Simulation summary

## BaNb2O6 in P-31m
HSE06 results
electronic dielectric constant: 3.81
refractive index n: 1.95
n_max − n_min: 0.286
sub-bandgap reflectance: 0.104
electronic polarizability: 16.2 Å³ per formula unit